Computed values

unsaturated bond on a Si atom bonded to three other Si atoms, close to the interface of Al2O3 on Si(001), 0.5 Å into the Si from interface 2, the lower (001) face of Si against Al2O3, total charge 0, reaction: Si• + NH3 → Si-NH2 + H by r2SCAN (remark: one path at one site in one model; the bonds that change differ from those named; not checked against measurements) → energy of the transition state relative to the neutral dangling bond alone and NH3 in the gas 0.54 eV
amorphous InGaZnO4, reaction Zn-O + H2 → Zn-H + H-O of one molecule with one Zn-O bond, at one 1.97 Å bond picked for a low transition state, with the attacked Zn bonded to 4 O, and the leaving O to 2 Zn and 2 In at angles of 84°, 113° and 166° to the bond, at the transition state by r²SCAN+rVV10 (remark: a learned potential made the glass; reducing the cations instead may be far more favourable) → imaginary wavenumber with the rest of the glass held still 529 cm-1, distance from the attacked Zn to the leaving O 2.75 Å, distance from the attacked Zn to the molecule's attacking H 1.87 Å, distance from the molecule's attacking H to the transferred H 0.88 Å, distance from the leaving O to the transferred H 1.39 Å
O/Ru(10-10) at a coverage of 4.4 atoms/nm², recoil ejection of O from the surface, kick along the outward normal to the O atom, which has 3 O-Ru bonds to the surface and is outermost, 0.92 nm² cell at 0 K by PBEsol on r²SCAN geometries (remark: the same calculation in r2SCAN missed its lab check on differences between elements' cohesive energies) → frozen-atom removal energy (to take neutral O far away with every atom frozen) 6.67 eV
reaction Ni(tmeda)Cl2* → NiCl2* + tmeda* on Ni/Si-terminated NiSi(111) precovered with 2.6 N(CH3)2 per nm², 1.54 nm² cell, tmeda: tetramethylethylenediamine by optB88-vdW//rev-vdW-DF2 (remark: the same calculation in rev-vdW-DF2 missed its lab check on clean surfaces' barriers; the path may rise further; any barrier to entering the layer is left out; only an estimate, as no saddle converged) → energy of the transition state relative to the gas-phase reactant -0.99 eV
bare (0001) surface of β-Si3N4 in a reconstructed form, one impact of a neutral 50 eV Ar atom, incident at 75° from the normal, on a line that passes 0.98 Å from N at the top and 1.38 Å from Si 0.6 Å below the top, slab at 0 K, at the moment of the greatest force on the projectile by r2SCAN (remark: not checked against measurements; one trajectory, not a mean) → potential energy (relative to the slab at rest and the projectile far away) 8.75 eV
In-Gd codoped zincblende AlN with 4.17% and 4.17% of the cations replaced, respectively, stress-free, one quasi-random Al44In2Gd2N48 cell by r²SCAN+rVV10 (remark: not checked against measurements) → lattice constant a 4.429 Å
bare Cu2O(111), C atom (in C4H10AlO; bonded to 3 H and Al) of reacted AlMe2(OiPr) (split into C4H10AlO (on Cu and O) and CH3 (on O)), coverage 0.81 per nm² by r²SCAN+rVV10 (remark: another termination may be more stable; the surface is metastable, as it has a lower form; includes a rearrangement of the slab; other products may be lower) → shortest bond length C-H 1.09 Å, longest bond length C-H 1.10 Å, bond length C-Al 1.95 Å, height above the adsorbate-free surface's top heavy atom 2.3 Å
O vacancy near the Al2O3/Ga-terminated GaAs(001) interface, 0.1 Å into the amorphous Al2O3 from interface 1, the upper cation-terminated (001) face of GaAs against Al2O3 by r2SCAN (remark: one site in one model; one charge is only metastable; the glass itself may hold the carrier; the same calculation in HSE06 missed its lab check) → transition level above valence band of GaAs (-1/-2) 1.20 eV
wurtzite AlN [P63mc], C on N's site next to C on N's site, in its lowest form at each charge by HSE06 (remark: not checked against measurements) → lowest principal value of the elastic dipole (positive if it expands the crystal) (charge -1, Fermi level at the valence band top) -0.3 eV, middle principal value of the elastic dipole (positive if it expands the crystal) (charge -1, Fermi level at the valence band top) 16.6 eV, highest principal value of the elastic dipole (positive if it expands the crystal) (charge -1, Fermi level at the valence band top) 16.6 eV
thermal ALD of TiN on N/Ti-terminated TiN(100) from Ti(N(CH3)2)3Cp, then N2H4, doses: 10 Pa for 2 s then 100 Pa for 10 s, with 5 s purges by a mean-field microkinetic model on optB88-vdW//rev-vdW-DF2 (worse than guessing on published processes) (remark: this model missed its lab check; the model lacks some of a nitride's states, so a lack of growth may be false; growth from the precursor alone may be false; the model has no sink for the precursor's carbon, so any that stays limits growth; no sign that the precursor is stable) → highest temperature of the ALD window (scanned from 50 to 400 °C) 350 °C
SiO2, PKA on the Si sublattice, α-quartz structure, bonded to 4 O, 180-atom cell at 0 K, kicked along [0.27 -1 0.73 -0.64], 49° from pointing at a bonded neighbour, on a line that passes 1.2 Å from the O atom 3.3 Å ahead, one trajectory after a recoil of 35.7 eV by r²SCAN molecular dynamics → potential energy over the perfect crystal's (at 414.07 fs) 11.83 eV
Mo3Si [Pm-3n], Nb diffusion by exchange with a vacancy, on Mo's site, paired with a vacancy of Mo by r2SCAN (remark: not checked against measurements) → solute-vacancy binding energy (positive if they attract) 0.11 eV